DFT results

C20H18N2O2S2 (P-1) / r2SCAN+rVV10 / EFG Vzz (O) -15.8 ×10²¹ V/m² / EFG asymmetry parameter η at the O site 0.04 / magnitude of the O quadrupole coupling constant 9.75 MHz / maximum oxygen nuclear quadrupole resonance (NQR) frequency 2.92 MHz / EFG Vzz (N) -6.65 ×10²¹ V/m² / EFG asymmetry parameter η at the N site 0.43
SrNi2Ge (Pmmn) / DFT-r2SCAN / bulk elastic modulus 72 GPa
Cu3PdY4 (Pmm2) / DFT-r2SCAN / spectral width of the indefinite-permittivity range 0.00 eV / interband ε2 averaged over 800–2500 nm 41
Nb2Cs3AsSe11 (Cc) / r2SCAN+rVV10 shifted to the HSE06 gap / static refractive index n(0) 2.64 / electronic contribution to the dielectric constant 6.96 / RI at 589 nm 3.09 / long-wavelength birefringence 0.376 / optical birefringence at 589 nm 0.639 / direct-transition absorption onset at α = 1 × 10⁴ cm⁻¹ 2.05 eV